Within DFT-r2SCAN, a Zn atom (bonded to 4 O; 3.88 Å from the defect) at interstitial H (charge -1; as H on metal; nearest metals Zn at 1.7 Å, In at 1.9 Å, Zn at 2.6 Å, Zn at 3.4 Å and Ga at 3.4 Å) in a-InGaZnO4 (remark: not checked against measurements; a learned potential made the glass; usually not the lowest form at this charge; without the cell's charged background, about 0.2 eV higher per unit of positive charge; with the core hole its sign may differ) is found to have a Zn 1s binding energy shift without final-state effects, relative to the Zn average in the defect-free film of -0.14 eV and an initial-state zinc 1s core-electron binding energy minus that of the same atom without the defect of 0.04 eV.
Within rev-vdW-DF2, *CH3N(CH2)CH2CN(CH3)CH3 → *CH3N(CH)CH2CN(CH3)CH3 + *H over Co(0001) is found to have a C-H bond length in the transition state (breaking bond) of 1.61 angstrom, an abs(ν_imag) at the TS, rigid slab of 853 cm-1, a q_Bader(ads) at the TS of -0.77 e and a ZPE difference between transition state and initial state of -0.11 eV.